DFT results

Nb<sub>2</sub>ZrCN<sub>2</sub> (space group I4/mmm, tetragonal) by DFT-PBEsol -> ρλ along the c-axis 14.18 10⁻¹⁶ Ω m²
GaB<sub>3</sub>N<sub>2</sub>Sb<sub>2</sub> (space group Pmm2, orthorhombic) by DFT (r2SCAN) -> DOS within ~0.2 eV of E<sub>F</sub> 0.094 states/eV per atom
ErHfC<sub>4</sub> (space group Pmmm, orthorhombic), (010) biaxial strain, ε = +1.5% by DFT-PBEsol -> net spin moment 0.40 μ_B/atom
SnWO5 (space group Pm), +3.6% uniaxial strain along [001], other dimensions held by DFT (r2SCAN) (remark: doubtful) -> average electron effective mass 0.44 m₀
rock-salt InN, (001) biaxial strain, ε = +0.8% by PW91 (remark: doubtful) -> DOS within ~0.2 eV of E<sub>F</sub> 0.018 states/eV per atom
WMoSe<sub>4</sub>, 2D sheet, +2% equibiaxial in-plane strain by rSCAN -> E<sub>vac</sub> − E<sub>VBM</sub> 5.61 eV
AgZrS<sub>2</sub> (space group R3m, rhombohedral) by PET-OMat-S (machine-learned potential) (remark: doubtful: the cell is unstable against strain in DFT) -> second-order elastic constant C<sub>11</sub> 113.4 GPa, second-order elastic constant C<sub>12</sub> 54.52 GPa, second-order elastic constant C<sub>13</sub> 57.83 GPa, second-order elastic constant C<sub>33</sub> 101.7 GPa, second-order elastic constant C<sub>44</sub> -41.65 GPa
HfZrO<sub>4</sub> (space group P-4m2, tetragonal), (001) biaxial strain, ε = -1.5% by PET-OMat-S (machine-learned potential) -> lowest optical-branch frequency at the BZ center (negative for an imaginary mode) 94.84 cm-1